crystal	symmetry	case	method	remark	result
Co₂Pt₂NiAl	C2/m	+3% uniaxial strain along [001], other dimensions held	DFT-r2SCAN	-	calculated bandgap 0.00 eV
In₂Ga₂PSb₃	P3m1	-	OFR2	-	formation energy from the elements -0.12 eV atom⁻¹
Co₅Ti₆	Immm	on the lattice of Co5Al6	PET-OMat-S (machine-learned potential)	-	G_VRH 50.12 GPa; E_Hill 140.0 GPa; VRH Poisson's ratio 0.397; longitudinal acoustic velocity (polycrystalline average) 6.450 km s⁻¹; aggregate shear-wave velocity V_S 2.665 km s⁻¹; Debye characteristic temperature from elastic data 387.4 K
RbPrSe2	R-3m	-	DFT-PBEsol	doubtful: the cells may be in different spin or electronic states, so their differences needn't come from the stated change	density of states within about 0.2 eV of the Fermi energy 1.821 states/eV per atom
ordered Mo₀.₇₅W₀.₂₅O₃	Cm	-	vdW-DF-cx	-	calculated bandgap 1.62 eV
MgHgSn₂Sb₄	I4̄	-	DFT (LDA)	-	atomic volume 33.3 Å^3/atom
Ag10Au2In3Bi	Pmmm	-	MACE-MPA-0 (machine-learned potential)	-	atomic volume 19.6 Å^3/atom
C₂H₆Hg	P2₁/c	-	vdW-DF3-opt2	-	formation energy from the elements -0.02 eV atom⁻¹